DFT results

| crystal | symmetry | case | theory | average volume per atom [A^3/atom] |
|---|---|---|---|---|
| LaAuAl3 | I4mm, #107 | 1.5 GPa | DFT (LDA) | 19.6 |
| MgZrN2 | R-3m, #166 | - | PET-OMat-S+D3(BJ) (machine-learned potential) | 11.3 |
| Si2GeSn | P3m1, #156 | +2.25% axial strain in the [11-20] direction | PET-OMAD-S (machine-learned potential) | 24.2 |
| CuCo2Ni3 | C2/m, #12 | - | EAM (force field) | 11.1 |
| Ag2GaAlO4 | C2/m, #12 | - | DFT-PBEsol | 10.9 |
| HgPbSTe | P4/mmm, #123 | 1.5 GPa | DFT-PBE | 27.8 |
| Hf2VN3 | P-3m1 | - | PET-MAD-S 1.6 (machine-learned potential) | 10.7 |
| GeSi2C3 | P6_3mc, #186 | -2.4% (11-20) biaxial strain | DFT-PBE | 10.6 |